zirconium(IV) selenide (ZrSe2) (No. 14) | PET-MAD-S 1.6 (machine-learned potential) | ΔE_f -1.48 eV/atom
wurtzite zinc(II) oxide, Vac_O^× defect, 36-atom cell, Zn-rich | PBE | defect formation enthalpy ΔH_f 0.87 eV